DFT results

1. RuAl(110) + 4.0 O/nm² (adsorbed on the bare surface), removal of one surface atom as AlO(g), 1.00 nm² supercell: RPBE//r2SCAN+rVV10 (remark: not checked against measurements; an upper bound; r2SCAN+rVV10's magnetism here may be an artefact; this coverage is unstable against its neighbours, or a lower structure was missed) lowest removal energy found among the sites, with any ligands supplied by the surface 5.98 eV
2. initially bare (110)-oriented InP after a surface uptake of 6.1 × 10¹⁴ HF/cm², removal of one surface atom as InF3(g), 1.47 nm² supercell: HSE06//r2SCAN+rVV10 (remark: not checked against measurements; an upper bound) lowest removal energy found among the sites, with any ligands supplied by the surface 4.21 eV
3. Cl-covered Pt(110) at a coverage of 6.9 Cl atoms/nm², starting from the clean surface, removal of one surface atom as PtCl(g), 0.87 nm² supercell: r2SCAN+rVV10 (remark: not checked against measurements; an upper bound; its electronic state is in doubt) lowest removal energy found among the sites, with any ligands supplied by the surface 5.50 eV
4. initially bare amorphous InGaZnO4 surface after substitution of 2 F for each of 3.4 O atoms per nm², removal of one surface atom as ZnF2(g), 1.16 nm² supercell: rev-vdW-DF2//r2SCAN+rVV10 (remark: not checked against measurements; a rebuilt layer, which a real surface needn't reach; an upper bound; one patch of a glass that a learned potential made) lowest removal energy found among the sites, with any ligands supplied by the surface 3.25 eV
5. initially clean bixbyite In2O3(111) with 3.4 O atoms per nm² each replaced by 2 Cl, removal of one surface atom as InCl3(g), 1.78 nm² supercell: r2SCAN+rVV10 (remark: not checked against measurements; a rebuilt layer, which a real surface needn't reach; an upper bound) lowest removal energy found among the sites, with any ligands supplied by the surface 4.97 eV
6. NiAl(110) + 4.3 Br/nm² (adsorbed on the bare surface), removal of one surface atom as NiBr2(g), 0.92 nm² supercell: rev-vdW-DF2//r2SCAN+rVV10 (remark: not checked against measurements; an upper bound) lowest removal energy found among the sites, with any ligands supplied by the surface 4.68 eV
7. Br-covered Cu(111) at a coverage of 13.7 Br atoms/nm², starting from the clean surface, removal of one surface atom as CuBr(g), 0.66 nm² supercell: rev-vdW-DF2//r2SCAN+rVV10 (remark: not checked against measurements; a rebuilt layer, which a real surface needn't reach; an upper bound) lowest removal energy found among the sites, with any ligands supplied by the surface 2.77 eV
8. Si(100)-p(2×2) + 3.4 Cl/nm², adsorbed on the bare buckled-dimer surface, removal of one surface atom as SiCl2(g), 1.18 nm² supercell: r2SCAN+rVV10 (remark: not checked against measurements; an upper bound) lowest removal energy found among the sites, with any ligands supplied by the surface 5.35 eV
9. hydroxylated α-quartz SiO2(0001) (9.7 geminal silanols/nm²) after adsorption of 4.2 HF/nm², removal of one surface atom as H2O(g), 1.44 nm² supercell: RPBE//r2SCAN+rVV10 (remark: not checked against measurements; a rebuilt layer, which a real surface needn't reach; an upper bound) lowest removal energy found among the sites, with any ligands supplied by the surface 0.35 eV
10. anatase-phase TiO2(101) slab, bare at the start, after O → 2 Br replacement at 5.2 O sites per nm², removal of one surface atom as TiBr4(g), 1.16 nm² supercell: RPBE//r2SCAN+rVV10 (remark: not checked against measurements; a rebuilt layer, which a real surface needn't reach; an upper bound) lowest removal energy found among the sites, with any ligands supplied by the surface 0.52 eV
11. initially clean wurtzite ZnO(10-10) surface after adsorption of 6.0 HBr molecules per nm², removal of one surface atom as H2O(g), 1.34 nm² supercell: RPBE//r2SCAN+rVV10 (remark: not checked against measurements; a rebuilt layer, which a real surface needn't reach; an upper bound) lowest removal energy found among the sites, with any ligands supplied by the surface 0.67 eV
12. rearranged configuration of F-bearing a-HfO2 after F-for-O substitution (3.3 O nm⁻², 2 F per O), removal of one surface atom as HfF4(g), 1.20 nm² supercell: RPBE//r2SCAN+rVV10 (remark: not checked against measurements; a rebuilt layer, which a real surface needn't reach; an upper bound; one patch of a glass that a learned potential made; the slab may be too thin) lowest removal energy found among the sites, with any ligands supplied by the surface 0.60 eV
13. F-covered Al(111) at a coverage of 1.2 F atoms/nm², starting from the clean surface, removal of one surface atom as AlF(g), 0.83 nm² supercell: RPBE//r2SCAN+rVV10 (remark: not checked against measurements; an upper bound) lowest removal energy found among the sites, with any ligands supplied by the surface 1.78 eV
14. initially bare Ge(100), with buckled dimers (p(2×2)), after adsorbing 18.8 O per nm², removal of one surface atom as Ge(g), 1.28 nm² cell: rev-vdW-DF2//r2SCAN+rVV10 (remark: not checked against measurements; a rebuilt layer, which a real surface needn't reach; an upper bound) lowest removal energy found among the sites, with any ligands supplied by the surface 4.29 eV
15. initially clean α-Al2O3(0001) slab in which 7.3 oxygen atoms per nm² have each been exchanged for 2 F, removal of one surface atom as AlF3(g), 1.37 nm² supercell: rev-vdW-DF2//r2SCAN+rVV10 (remark: not checked against measurements; a rebuilt layer, which a real surface needn't reach; an upper bound) lowest removal energy found among the sites, with any ligands supplied by the surface 3.13 eV
16. initially bare (10-10)-oriented AlN after a surface uptake of 9.7 × 10¹⁴ HF/cm², removal of one surface atom as AlF3(g), 0.93 nm² supercell: HSE06//r2SCAN+rVV10 (remark: not checked against measurements; a rebuilt layer, which a real surface needn't reach; an upper bound) lowest removal energy found among the sites, with any ligands supplied by the surface 2.23 eV